First-principles data

Ag$_2$InGaO$_4$ (silver indium gallium oxide) in C2/m, wavelength: 355, thickness: 2000, diameter: 80, bias: 5, gap: HSE06, bands: semilocal, hole mobility: 12
functional: HSE06, with r2SCAN's spin-orbit correction
remark: with an input set by hand
calculated bandgap of the photodiode absorber: 1.75 eV